First-principles data

orthorhombic MgNiAl<sub>2</sub> (Pnma) was studied in DFT (r2SCAN), where its worst-axis resistivity scaling figure of merit ρ<sub>0</sub> × λ equals 40.2 ×10⁻¹⁶ Ω m². Within DFT (r2SCAN), Ta3Nb2Ir (Cmmm) is found to have a worst-axis resistivity scaling figure of merit ρ<sub>0</sub> × λ of 14.9 ×10⁻¹⁶ Ω m². CaNi2Ga2 (I4/mmm) was studied in DFT (r2SCAN), where its worst-axis resistivity scaling figure of merit ρ<sub>0</sub> × λ equals 15.8 ×10⁻¹⁶ Ω m². Ag3PdBr6Cl2 (C2/m) was studied in r2SCAN+rVV10, where its worst-axis resistivity scaling figure of merit ρ<sub>0</sub> × λ equals 96.7 ×10⁻¹⁶ Ω m². tetragonal HfPdAg (P4/nmm) was studied in DFT (r2SCAN), where its worst-axis resistivity scaling figure of merit ρ<sub>0</sub> × λ equals 28.8 ×10⁻¹⁶ Ω m². Within DFT (r2SCAN), monoclinic Ti<sub>4</sub>TaIr (C2/m) is found to have a worst-axis resistivity scaling figure of merit ρ<sub>0</sub> × λ of 14.3 ×10⁻¹⁶ Ω m². Within DFT (r2SCAN), UCu2Si2 (I4/mmm) is found to have a worst-axis resistivity scaling figure of merit ρ<sub>0</sub> × λ of 41.0 ×10⁻¹⁶ Ω m². Sr2FeRh2 (C2/c) was studied in DFT (r2SCAN), where its worst-axis resistivity scaling figure of merit ρ<sub>0</sub> × λ equals 80.9 ×10⁻¹⁶ Ω m².